DFT results

Compound	Case	Theory	Result
gaseous Cd2(S2CNEt2)4	from the crystal with space group P21/c, 2 formula units per primitive cell	rev-vdW-DF2	dipole moment 0.00 D; lowest harmonic wavenumber 4 cm-1; mean Cd-S bond length 2.654 Å
isolated neutral Mn–Br atom pair	lowest-lying state found, taken as positive with the positive pole at Br	scalar-relativistic r2SCAN	dipole moment (0.25 Å apart) 0.49 D; dipole moment (0.3 Å apart) 1.35 D; dipole moment (0.35 Å apart) 0.95 D; dipole moment (0.4 Å apart) 2.97 D; dipole moment (0.45 Å apart) 2.81 D; dipole moment (0.5 Å apart) 3.99 D
gaseous MoCl4	-	ωB97X-D3(BJ)	dipole moment 0.01 D
gaseous MoF3Cl	name: chlorotrifluoromolybdenum	ωB97M-V without VV10//ωB97X-D3(BJ)	dipole moment 0.76 D
gaseous Hf(SiCl2I)I3	-	ωB97X-D3(BJ)	dipole moment 1.17 D
isolated neutral Si–W atom pair	lowest-lying state found, taken as positive with the positive pole at W	scalar-relativistic r2SCAN	dipole moment (2 Å apart) 2.33 D; dipole moment (2.2 Å apart) 2.48 D
gaseous Li(nacnac)	nacnac: N,N'-dimethyl-2,4-pentanediiminato	PBE0-D3(BJ)	dipole moment 2.30 D; HOMO energy -4.76 eV; calculated HOMO-LUMO gap 4.32 eV; zero-point energy 509.9 kJ/mol; standard entropy at 298 K 424 J/(mol K); harmonic wavenumber of the strongest infrared band 1542 cm-1
isolated neutral Kr–Sn atom pair	lowest-lying state found, taken as positive with the positive pole at Sn	scalar-relativistic r2SCAN	dipole moment (0.7 Å apart) -4.44 D; dipole moment (0.8 Å apart) -3.93 D; dipole moment (0.9 Å apart) -3.74 D; dipole moment (1 Å apart) -3.89 D; dipole moment (1.1 Å apart) -4.20 D; dipole moment (1.2 Å apart) -4.54 D
an isolated pair of neutral Nb and W atoms	lowest electronic state found, positive if the W end is positive	scalar-relativistic r2SCAN	dipole moment (1.4 Å apart) -2.62 D; dipole moment (1.5 Å apart) -2.68 D; dipole moment (1.6 Å apart) -2.66 D; dipole moment (1.8 Å apart) -2.48 D; dipole moment (2 Å apart) -2.01 D
gaseous ZnMe(OEt)	name: ethoxo(methyl)zinc	ωB97M-V without VV10//ωB97X-D3(BJ)	dipole moment 1.48 D
isolated neutral Li–Na atom pair	lowest-lying state found, taken as positive with the positive pole at Na	scalar-relativistic r2SCAN	dipole moment (0.05 Å apart) 0.06 D; dipole moment (0.07 Å apart) 0.28 D; dipole moment (0.1 Å apart) -1.78 D; dipole moment (0.125 Å apart) -2.37 D; dipole moment (0.15 Å apart) -2.86 D; dipole moment (0.2 Å apart) -0.44 D
gaseous Mg(iPr-amd)2	iPr-amd: N,N'-diisopropylacetamidinato	PBE0-D3(BJ)	dipole moment 0.05 D; HOMO energy -5.40 eV; calculated HOMO-LUMO gap 5.13 eV; zero-point energy 1282.3 kJ/mol; standard entropy at 298 K 746 J/(mol K); harmonic wavenumber of the strongest infrared band 1569 cm-1
gaseous MoO2Cl2(py)	py: pyridine	PBE0-D3(BJ)	dipole moment 7.46 D; HOMO energy -8.39 eV; calculated HOMO-LUMO gap 5.20 eV; zero-point energy 265.1 kJ/mol; standard entropy at 298 K 453 J/(mol K); harmonic wavenumber of the strongest infrared band 394 cm-1
isolated neutral Be–Cr atom pair	lowest-lying state found, taken as positive with the positive pole at Cr	scalar-relativistic r2SCAN	dipole moment (1.3 Å apart) 2.71 D; dipole moment (1.4 Å apart) 2.85 D; dipole moment (1.5 Å apart) 2.84 D; dipole moment (1.6 Å apart) 2.77 D; dipole moment (1.8 Å apart) 1.47 D; dipole moment (2 Å apart) 1.60 D
isolated neutral P–I atom pair	lowest-lying state found, taken as positive with the positive pole at I	scalar-relativistic r2SCAN	dipole moment (2 Å apart) 1.34 D; dipole moment (2.2 Å apart) 0.76 D
isolated neutral P–W atom pair	lowest-lying state found, taken as positive with the positive pole at W	scalar-relativistic r2SCAN	dipole moment (0.25 Å apart) 1.47 D; dipole moment (0.3 Å apart) -0.07 D; dipole moment (0.35 Å apart) -1.33 D; dipole moment (0.4 Å apart) -2.15 D; dipole moment (0.45 Å apart) 0.47 D; dipole moment (0.5 Å apart) 0.83 D
gaseous Mg(NH2)(OiPr)	name: amido(isopropoxo)magnesium	ωB97M-V without VV10//ωB97X-D3(BJ)	dipole moment 0.45 D
gaseous PtMe2(tmeda)	tmeda: tetramethylethylenediamine	PBE0-D3(BJ)	dipole moment 6.71 D; HOMO energy -5.24 eV; calculated HOMO-LUMO gap 4.80 eV; zero-point energy 787.2 kJ/mol; standard entropy at 298 K 505 J/(mol K); harmonic wavenumber of the strongest infrared band 2976 cm-1
isolated neutral B–Rb atom pair	lowest-lying state found, taken as positive with the positive pole at Rb	scalar-relativistic r2SCAN	dipole moment (0.125 Å apart) 0.72 D; dipole moment (0.15 Å apart) 0.59 D; dipole moment (0.2 Å apart) 0.49 D; dipole moment (0.25 Å apart) 0.52 D; dipole moment (0.3 Å apart) -0.37 D; dipole moment (0.35 Å apart) -0.93 D
gaseous MgCl	-	PBE0-D3(BJ)	dipole moment 3.41 D; HOMO energy -5.79 eV; calculated HOMO-LUMO gap 2.95 eV; zero-point energy 2.7 kJ/mol; standard entropy at 298 K 234 J/(mol K); harmonic wavenumber of the strongest infrared band 452 cm-1
isolated neutral Sn–Pt atom pair	lowest-lying state found, taken as positive with the positive pole at Pt	scalar-relativistic r2SCAN	dipole moment (0.9 Å apart) -1.25 D; dipole moment (1 Å apart) -0.69 D; dipole moment (1.1 Å apart) -0.53 D; dipole moment (1.2 Å apart) -0.21 D; dipole moment (1.3 Å apart) -0.18 D; dipole moment (1.4 Å apart) -1.19 D
an isolated pair of neutral P and Xe atoms	lowest electronic state found, positive if the Xe end is positive	scalar-relativistic r2SCAN	dipole moment (0.6 Å apart) 1.14 D; dipole moment (0.7 Å apart) 3.48 D; dipole moment (0.8 Å apart) 3.03 D; dipole moment (0.9 Å apart) 3.42 D; dipole moment (1 Å apart) 2.41 D; dipole moment (1.1 Å apart) 2.00 D
gaseous SnMeCl2	name: dichloro(methyl)tin	ωB97M-V without VV10//ωB97X-D3(BJ)	dipole moment 3.45 D
gaseous Ru(cyclo[C(CH2CH2)CHCHCHCHCH])(CH2CHCHCH2)	-	ωB97X-D3(BJ)	dipole moment 2.38 D
gaseous CrF4	name: chromium tetrafluoride	ωB97M-V without VV10//ωB97X-D3(BJ)	dipole moment 0.01 D
an isolated pair of neutral Ne and Ti atoms	lowest electronic state found, positive if the Ti end is positive	scalar-relativistic r2SCAN	dipole moment (2.6 Å apart) -0.83 D; dipole moment (2.8 Å apart) -0.60 D
gaseous Zr(SiH3)4	-	PBE0-D3(BJ)	dipole moment 0.05 D; HOMO energy -7.31 eV; calculated HOMO-LUMO gap 4.09 eV; zero-point energy 241.5 kJ/mol; standard entropy at 298 K 521 J/(mol K); harmonic wavenumber of the strongest infrared band 808 cm-1
isolated neutral Cu–Bi atom pair	lowest-lying state found, taken as positive with the positive pole at Bi	scalar-relativistic r2SCAN	dipole moment (1.4 Å apart) 0.18 D; dipole moment (1.5 Å apart) -0.24 D; dipole moment (1.6 Å apart) -0.58 D; dipole moment (1.8 Å apart) -1.03 D; dipole moment (2 Å apart) -1.25 D; dipole moment (2.2 Å apart) -1.33 D
gaseous BiH2(OEt)	-	PBE0-D3(BJ)	dipole moment 1.47 D; HOMO energy -7.41 eV; calculated HOMO-LUMO gap 6.22 eV; zero-point energy 215.7 kJ/mol; standard entropy at 298 K 347 J/(mol K); harmonic wavenumber of the strongest infrared band 1782 cm-1
gaseous TiCpBr3	-	PBE0-D3(BJ)	dipole moment 4.30 D; HOMO energy -7.57 eV; calculated HOMO-LUMO gap 4.60 eV; zero-point energy 232.5 kJ/mol; standard entropy at 298 K 456 J/(mol K); harmonic wavenumber of the strongest infrared band 850 cm-1
gaseous GaMe2(SH)	name: dimethyl(sulfanyl)gallium	ωB97M-V without VV10//ωB97X-D3(BJ)	dipole moment 1.95 D
gaseous RuH2(PF3)3	name: dihydridotris(trifluorophosphine)ruthenium	ωB97M-V without VV10//ωB97X-D3(BJ)	dipole moment 1.03 D